Simulation summary

crystal & case & theory & remark & ¹⁷O QCC (C_Q) [MHz] \\
\hline
InGaZnO$_4$ quenched into the amorphous state at 270 K ps⁻¹ & O atom (bonded to 3 In and 1 Zn; 3.22 Å from the defect) at an O vacancy (charge 0; the missing O was bonded to 1 In, 1 Ga and 2 Zn; nearest metals Ga at 1.5 Å, Zn at 1.8 Å, In at 2.3 Å, Zn at 2.6 Å and Ga at 3.4 Å) & LAK on r2SCAN geometries & such values missed their lab check; a learned potential made the glass; the structure isn't a minimum in HSE06; includes a lasting rearrangement of the glass & 2.85 \\